First-principles data

| formula | space group | system | functional | result |
|---|---|---|---|---|
| ordered In0.75Ga0.25As | #38 | - | PET-OMat-S (machine-learned potential) | volume 28.2 Å³/atom |
| CdSnTe2 | #65 | shear strain of +4.5% between the [010] and [001] directions | DFT (PBE) | energy relative to the unstrained cell 2.988 meV/atom; shear stress 0.692 GPa |